Calculated properties

| Crystal | Space group | Case | Functional | Remark | Result | expt. |
|---|---|---|---|---|---|---|
| loss of SiI3 from adsorbed cyclo[CH(SiI3)CHCHCHCH] to give Cp(ads) and SiI3(ads) on hexagonal MoSi2(10-11) terminated by silicon | - | - | harmonic transition-state theory on r2SCAN+rVV10//rev-vdW-DF2 | the same calculation in rev-vdW-DF2 missed its lab check on barriers | log₁₀ of the forward rate constant kf (s⁻¹) at 200 °C -1.9; log₁₀ of the forward rate constant kf (s⁻¹) at 300 °C 0.9; log₁₀ of the forward rate constant kf (s⁻¹) at 400 °C 2.9; log10 of the reactive uptake coefficient per gas-surface collision at T = 300 °C -3.7 | - |
| alpha-cristobalite SiO2 (101) surface carrying 4.9 × 10¹⁴ single silanols/cm² | - | band of the antisymmetric O-C stretch of CH bonded to two O (mixed with the bend of CH bonded to two O; one mode per cell) at the reacting site after the step O-Ru(C5H5)* + HCOOH → O-Ru(O2CH)* + CpH (earlier: RuCp2 binds at O-H and loses Cp as CpH), A_cell = 1.6 nm² | r2SCAN+rVV10 | such values missed their lab check in r2SCAN+rVV10; the product may have lower forms | harm. freq. 1540 cm-1; harmonic wavenumber after deuteration (H → D) 1515 cm-1 | - |
| the reaction Ni(CH2CHCH2)(Cp)* → Ni(CH2CHCH2)* + (Cp)* on Al-terminated NiAl(100) | - | - | r2SCAN+rVV10//rev-vdW-DF2 | this method puts whole depositions too far uphill | ΔrE for separately adsorbed species -1.31 eV | - |
| reaction MoH2Cp2* + H* → MoHCp2* + H2* on Mo/N-terminated β-Mo2N(001) | - | - | harmonic transition-state theory on optB88-vdW//rev-vdW-DF2 | the same calculation in rev-vdW-DF2 missed its lab check on barriers; an adsorbate's ring lies on the surface, and has nearly left its metal; only an estimate, as no saddle converged | log10 k_fwd (s⁻¹ per site, unit coverages) at 200 °C -12.4; log10 k_fwd (s⁻¹ per site, unit coverages) at 300 °C -7.9; log10 k_fwd (s⁻¹ per site, unit coverages) at 400 °C -4.8; lg(k_rev/s⁻¹) at 300 °C, site-normalised, unit coverages -3.1 | - |
| indium zinc oxide (amorphous, 5 In per 1 Zn) | - | O atom (bonded to 2 In and 2 Zn at 2.01 to 2.09 Å), undefected host, quenched structure no. 3 | HSE06 on r2SCAN geometries | such values missed their lab check; a learned potential made the glass | oxygen-17 quadrupolar coupling C_Q 3.32 MHz | - |
| HfSiO4 | I41/amd | Si on Hf's site next to Si on Hf's site, charge -2, atom: O with 1 Si at 1.58 Å and 1 Hf at 2.06 Å, 2.2 Å from the defect | PBEsol ΔSCF on r2SCAN geometries | such values missed their lab check | O 1s core-level shift relative to the perfect crystal -1.87 eV | - |
| monoclinic ZrO2(-111) bearing 4.5 bridging OH per nm² (hydroxylated) | - | reaction O-H* + Ti(OiPr)4 → O-Ti(OiPr)3* + iPrOH (first ligand exchange), lateral cell size 1.33 nm² | transition-state theory on HSE06-D3(BJ)//r2SCAN+rVV10 | r2SCAN+rVV10 missed its lab check on barriers | log10 of the first-order rate constant in s⁻¹ for barrier crossing from the adsorbed state at 100 °C 3.0; log10 of the first-order rate constant in s⁻¹ for barrier crossing from the adsorbed state at 200 °C 5.1; log10 of the first-order rate constant in s⁻¹ for barrier crossing from the adsorbed state at 300 °C 6.4; log10 of the first-order rate constant in s⁻¹ for barrier crossing from the adsorbed state at 400 °C 7.4 | - |
| HfO2 | Pca21 | Zr on Hf's site next to Zr on Hf's site, charge -1, spin 1/2, about C1 symmetry, nucleus: Zr with 7 O at 2.08 to 2.40 Å, part of the defect, 3.23 Å from the atom with the most spin | PBEsol on HSE06 geometries | hardly checked against measurements for such a metal; much of the isotropic part may be the PAW potential's error; the isotropic part is numerically unsure by about 3 MHz; the electron may be partly the host's own; the orbital term is left out, and may be large; the isotropic part lacks core polarization | isotropic ⁹¹Zr HFCC 32.0 MHz | - |
| GaN | - | defect pair of O substituting for N and B substituting for Ga, charge state +1, Cs symmetry | HSE06 at r2SCAN's lattice | - | average distance between the defect B atom and 3 neighboring N atoms 1.531 Å; average distance between the defect O atom and 3 neighboring Ga atoms 1.925 Å | - |
| Co (30-32) surface | P6_3/mmc | miscut from (10-11), no reconstruction, short first interlayer spacing on the terrace, second-lowest-energy step-edge termination (PBEsol), minimum coordination number 6 at Co | r2SCAN+rVV10 on rescaled PBEsol geometries | not checked against measurements; a single point with large forces left, so relaxing it would change the energy | E_surf 3.02 J/m2 | Co (phase not stated): mean surface energy = 1.95 J/m² (at melting point) |
| wurtzite Al0.67Sc0.33N(0001) thin-film capacitor with its top and bottom W(110) electrodes shorted together | - | 8 cation planes thick, ordered alloy with zigzag chains of the rarer cation, bcc W strained to fit the film, abrupt single-domain model, with 2/3 N added for each outermost cation at its top interface, polarized away from the top interface | TASK on r2SCAN+rVV10 geometries | the same calculation in HSE06 missed its lab check; an electrode reconstructed | electron barrier height for polarization directed away from the interface 2.37 eV; electron SBH at the interface on the head side of the polarization vector 1.82 eV; φBp at the interface where P points from the electrode into the film 1.52 eV; hole injection barrier at the electrode to which the polarization points 2.07 eV | - |
| single Hf atom adsorbed on monolayer 1T-ZrS2 | - | - | r2SCAN+rVV10 | this method missed its lab check on metal adatoms | Eb of the adatom relative to the free atom (negative = bound) -5.551 eV | - |
| vacuum-separated Hf0.5Zr0.5O2 (001) slab containing 6 cation planes and constructed from the non-centrosymmetric orthorhombic structure (space group Pca2_1) | - | polar axis c, Hf and Zr in alternate planes, 1×2 cell, with 2 × (OH⁻ added on the positive face and H⁺ added on the negative face), doped with 1 Y for Hf and 1 interstitial H per 53 Å² cell, dopants in the outermost cation layer at the polarization's negative face | PBEsol on r2SCAN+rVV10 geometries | the same calculation in r2SCAN+rVV10 missed its lab check | E_seg (vs. film center, negative = favorable) -1.453 eV per Y | - |
| the reaction Ir(chd)* → Ir(cyclo[CH2CHCHCHCHCH])* + H* on Ir(211) | - | chd: 1,3-cyclohexadiene | RPBE//rev-vdW-DF2 | the barrier may be far too high, as the path may not begin at the reactant's lowest pose | barrier height from the adsorbed reactant to the transition state 0.44 eV | - |
| indium gallium oxide (amorphous, 1 In per 5 Ga) | - | O atom (bonded to 2 In and 1 Ga; 2.59 Å from the defect) at an O vacancy with two H 3.9 and 4.1 Å away (charge 0; as two H on metals; the missing O was bonded to 3 Ga; the metals nearest to the vacant site are Ga at 2.1 Å, Ga at 2.1 Å, Ga at 2.8 Å, Ga at 2.9 Å and Ga at 2.9 Å) | r²SCAN | not checked against measurements; a learned potential made the glass; includes a lasting rearrangement of the glass; with the core hole its sign may differ | O 1s binding energy shift without final-state effects, relative to the O average in the defect-free film -0.45 eV; defect-induced initial-state shift in the O 1s binding energy of the same atom -0.31 eV | - |
| unpassivated (110) face of rutile-structured SnO2 | - | ordered monolayer of the phosphonic acid C10H6F17O3P (R-PO(OH)2 → RPO3H* + H*, R = 1H,1H,2H,2H-perfluorodecyl, H* on a surface anion), coverage 3.11 molecules nm⁻², 2 per surface cell | optB88-vdW on rev-vdW-DF2 geometries | not checked against measurements; sensitive to the slab's thickness; a proton has passed between the heads, so the equation gives their average form | average reaction energy per adsorbate (uncoated surface and gas as reference, negative = favourable) -4.34 eV | - |
| LaCl3(10-10) | - | reaction La* + Cl* + Hacnac(g) → La(acnac)* + HCl(g) (acnac = 4-iminopent-2-en-2-olate) at a top La atom (originally bonded to 8 Cl), A = 1.96 nm² per surface cell | RPBE//r2SCAN+rVV10 | not checked against measurements | reaction energy of the ligand's uptake 0.67 eV | - |
| clean (111) surface of rhodium | - | surface Rh atom (bonded to 9 Rh, and to O of the adsorbate; 0.1 Å above the adsorbate-free surface's top heavy atom; one of 3 alike) beside the adsorbed product of the step OMe* → O* + CH3* (earlier: OMe is adsorbed alone), surface concentration Γ = 1.01 nm⁻² | r2SCAN ΔSCF on r2SCAN+rVV10 geometries | the product may have lower forms | Rh 3d5/2 core-level binding energy (CLBE, Fermi-level reference, aligned to one measured peak) 307.10 eV; binding energy offset of the rhodium 3d5/2 photoemission peak from the substrate's own peak -0.12 eV; initial-state contribution to the Rh 3d5/2 core-level shift relative to the substrate peak -0.20 eV; relaxation contribution to the Rh 3d5/2 chemical shift with respect to the substrate peak 0.08 eV | - |
| H2(ads) on Mo(110) with an initial acetylacetonate coverage of 2.3 per nm² | - | 1.75 nm² cell, acac: acetylacetonate | optB88-vdW//rev-vdW-DF2 | the same calculation in rev-vdW-DF2 missed its lab check on clean surfaces; it may split as it lands; the layer has a lower arrangement that the search missed; the clean surface's cell may differ in width | coverage-induced change in adsorption energy from the clean surface (positive if weaker) 0.13 eV | - |
| indium gallium oxide (amorphous, 2 In per 1 Ga) | - | O atom (bonded to 4 In at 2.11 to 2.28 Å), undefected host, quenched structure no. 6 | r²SCAN | such values missed their lab check; a learned potential made the glass; the sign means little, as η is near 1 | oxygen-17 quadrupolar coupling C_Q 1.98 MHz; quadrupole asymmetry parameter η 0.96 | - |
| W | - | defect pair of a monovacancy and a substitutional Ta impurity, ground-state configuration along the migration path | PBEsol | this method missed its lab check | algebraically smallest eigenvalue of Pij, the elastic dipole tensor (positive if the crystal expands) -7.9 eV; middle principal value of the elastic dipole tensor Pij (positive = expands the crystal) -7.9 eV; maximum eigenvalue of the elastic dipole tensor Pij (positive = expansive) -7.8 eV | - |
| B-doped silica glass with B/Si = 4/15 (simulated as Si30B8O72) | - | one H2O molecule, static geometry at the minimum-energy site of one simulation cell, centre 2.06 Å from the closest atom of the guest-free glass, closest contact O···B = 1.70 Å | r2SCAN+rVV10 | the glass is a bond-switching model | 7th highest harmonic frequency of the guest (host atoms fixed) 370 cm-1; 8th highest harmonic frequency of the guest (host atoms fixed) 270 cm-1; 9th highest harmonic frequency of the guest (host atoms fixed) 230 cm-1 | - |
| gas-phase reaction TiH3Br + H2 → TiH4 + HBr | - | - | ωB97M-V//ωB97X-D3(BJ) | this method missed its lab check on transition metals' reaction enthalpies | enthalpy of reaction at 298 K 193.2 kJ/mol; ΔGr at 1 bar and 100 °C 190.0 kJ/mol; ΔGr at 1 bar and 200 °C 189.5 kJ/mol; ΔGr at 1 bar and 300 °C 189.1 kJ/mol; ΔGr at 1 bar and 400 °C 188.8 kJ/mol | - |
| amorphous In-Ga-Zn oxide (In:Ga:Zn = 1:4:1) | - | O atom (bonded to 3 Ga at 1.87 to 1.98 Å), defect-free, quenched sample 4 | r²SCAN | such values missed their lab check; a learned potential made the glass | oxygen-17 quadrupolar coupling C_Q 5.87 MHz; quadrupole asymmetry parameter η 0.42 | - |
| gallium zinc oxide (amorphous, 1 Ga per 2 Zn) | - | O atom (bonded to 1 Ga and 2 Zn at 1.80 to 1.95 Å), undefected host, quenched structure no. 7 | HSE06 on r2SCAN geometries | such values missed their lab check; a learned potential made the glass | oxygen-17 quadrupolar coupling C_Q 5.17 MHz | - |
| niobium on the hafnium site near the interface of a-HfO2 on a-InGaZn4O7 | - | 0.8 Å into the amorphous HfO2 from interface 1, at a site bonded to 5 O, Fermi level at the VBM of amorphous InGaZn4O7, against bcc Nb and hcp Hf | r²SCAN | one site in one model; includes a wider rearrangement of the stack; not checked against measurements | formation energy of the defect with charge q = +1 -0.29 eV | - |
| the reaction AlH(Me-amd)* → Al(Me-amd)* + H* on Ni(111) | - | Me-amd: N,N'-dimethylacetamidinate | harmonic transition-state theory on r2SCAN+rVV10//rev-vdW-DF2 | the same calculation in rev-vdW-DF2 missed its lab check on barriers; no saddle, as the path falls straight to the products | log₁₀ of the forward rate constant kf (s⁻¹) at 200 °C 11.9; log₁₀ of the forward rate constant kf (s⁻¹) at 300 °C 12.3; log₁₀ of the forward rate constant kf (s⁻¹) at 400 °C 12.6; lg(k_rev/s⁻¹) at 300 °C, site-normalised, unit coverages 4.4 | - |
| fluorinated α-Al2O3(0001) surface with 15.3 bridging F atoms per nm² | - | C atom (in CH2; bonded to 2 H, and to F and Al of the surface) of reacted CH2 (turned into CH2F (with F from the slab, on Al)), surface concentration Γ = 0.73 nm⁻² | r2SCAN+rVV10 | other products may be lower | C-H bond length (min) 1.08 Å; longest C–H bond length 1.10 Å; carbon–fluorine bond distance to the surface 1.40 Å; carbon–aluminum bond distance to the surface 2.07 Å; height above the topmost non-hydrogen atom of the adsorbate-free surface 0.7 Å | - |
| zero-bias junction of w-Al0.67Sc0.33N(0001) with Ti-terminated TiN(111) on both sides | - | 8 cation planes thick, zigzag ordering of the rarer cation, rock-salt TiN electrode strained to the film, abrupt single-domain, Nb substituted for all metal of the first electrode plane at the top interface, P oriented toward the top interface | r2SCAN+rVV10 | not checked against measurements; the electrode is strained by up to 5.6% | Pz(mid-film structure) − Pz(layered hexagonal) at zero field 111.5 μC/cm2; electric displacement at the centre of the film 114.3 μC/cm2; out-of-plane strain at the film center relative to bulk with the same in-plane lattice parameters 0.6 % | - |
| non-crystalline InGaZnO4 | - | O atom (bonded to 2 Ga and 1 Zn; 3.76 Å from the defect) at interstitial H (charge +1; as a hydroxyl; nearest metals Ga at 2.6 Å, In at 2.7 Å, In at 2.7 Å, Ga at 3.0 Å and Zn at 3.4 Å) | r²SCAN | not checked against measurements; a learned potential made the glass; includes a lasting rearrangement of the glass; without the cell's charged background, about 0.2 eV higher per unit of positive charge; with the core hole its sign may differ | O 1s binding energy shift without final-state effects, relative to the O average in the defect-free film 0.20 eV; defect-induced initial-state shift in the O 1s binding energy of the same atom -0.07 eV | - |
| bare Si0.5Ge0.5(100), with buckled dimers (p(2×2)) | - | one impact of a neutral 15 eV Ar atom, incident along the normal, aimed at a point 0.1 Å from the highest atom, which is Ge, on a line that passes 0.09 Å from Ge at the top and 1.84 Å from Ge 1.7 Å below the top, slab at 0 K | r2SCAN+rVV10 on r2SCAN geometries | not checked against measurements; the slab is thin for this impact; not converged with the k-mesh; one trajectory, not a mean | permanent energy change of the relaxed substrate and any sputtered or scattered species at rest, referenced to the unbombarded substrate and free projectile 3.85 eV | - |
| Si-doped InN (P63mc, 2.78% of In sites substituted, 8.9×10²⁰ cm⁻³) | - | periodic charge-neutral doping, pristine r2SCAN lattice constants, SOC not included | r²SCAN | not checked against measurements | computed EC − EV of the undoped host 0.069 eV | - |